water-induced Sn–O bond scission in aqueous SnF3-OSn(OH)3 (a molecular model of SnO2), 3 extra explicit H2O, pure water, hydrolysis reaction
functional: LC-ωPBE-D3(BJ)/SMD//B3LYP-D4
remark: this method missed its lab check; the change with temperature is unreliable; the metal has fewer neighbors than in many solids, so may react far more easily than its film; the metal may hold too few waters; ωB97M-V's barriers on metals are below measured ones; forms with a further bridge, which can be much lower, were left out
log10 of the Eyring rate constant per bond (s⁻¹) in pure water at 80 °C: 2.7
log10 of the Eyring rate constant per bond (s⁻¹) in pure water at 160 °C: 4.6

Ga-Zn-O in the amorphous phase (Ga:Zn at. ratio 1:1), O atom (bonded to 2 Ga and 1 Zn; 2.87 Å from the defect) at an O vacancy (charge 0; the missing O was bonded to 2 Ga and 1 Zn; nearest metals Ga at 1.7 Å, Zn at 1.9 Å, Ga at 2.9 Å, Ga at 3.0 Å and Ga at 3.6 Å)
functional: LAK on r²SCAN geometries
remark: such values missed their lab check; a learned potential made the glass; includes a lasting rearrangement of the glass; the sign means little, as η is near 1
nuclear quadrupole coupling constant C_Q of ¹⁷O: -3.64 MHz